Computed values

amorphous TiO₂ surface bearing 4.1 OH groups per nm², reaction O-H* + Hf(NMe2)4 → O-Hf(NMe2)3* + HNMe2 (Hf(NMe2)4 = tetrakis(dimethylamido)hafnium) at a full inhibitor layer of acetylacetone (enol) (bound by Hacac + OH* → C5H7O2* + H2O; 2.0 per nm²), less one molecule per cell,, 1.46 nm² cell, gas at 10 Pa
functional: transition-state theory on optB88-vdW//r2SCAN+rVV10
remark: not checked against measurements; one patch of a glass that a learned potential made; with estimated vibrations
log10(net TOF / s⁻¹) at 150 °C, without competing reactions: 4.1
log10(net TOF / s⁻¹) at 250 °C, without competing reactions: 4.1
log10(net TOF / s⁻¹) at 350 °C, without competing reactions: 3.5

cubic C in Fd-3m, O_C center, charge +1, 1 unpaired electron, no free-carrier scattering, 1e20 defects/cm³
functional: HSE06 (partly with r2SCAN force constants) + T-matrix and Boltzmann transport
remark: the same calculation in r2SCAN missed its lab check on dopants that give free carriers; leaves out scattering by the defect's spin or reorientation; from a small supercell, whose images affect the defect strongly
κL (300 K, defect mass perturbation only): 2240 W/(m·K)
LTC at 300 K with the defect modelled solely by changes in interatomic force constants: 1070 W/(m·K)

Ir(111) + 5.2 S/nm² (adsorbed on the bare surface), removal of one surface atom as Ir(g), 0.76 nm² cell
functional: rev-vdW-DF2//r2SCAN+rVV10
remark: not checked against measurements; an upper bound
removal energy of the most easily removed site found, with surface species providing any ligands: 9.40 eV

wurtzite AlN with Zn on 16.7% of the cation sites and Ge on 16.7% of the cation sites, stress-free, one quasi-random Al32Zn8Ge8N48 cell, single domain
functional: PBEsol
remark: the same calculation in r2SCAN+rVV10 missed its lab check
piezoelectric charge coefficient (d33): 4.4 pm/V
piezoelectric charge coefficient (d31): -2.1 pm/V
piezoelectric charge coefficient (d15): -3.6 pm/V
clamped-film piezoelectric coefficient d33,f along c: 3.26 pm/V